When the nitrogen interstitial next to titanium replacing silicon (Nᵢ–Ti_Si) in 4H-silicon carbide (4H polytype, charge 0, Cs symmetry, local vibrational mode: the highest of 2, mainly a stretch of C-N) is calculated with HSE06 at r2SCAN's lattice, the harmonic vibrational frequency is 1453 cm⁻¹.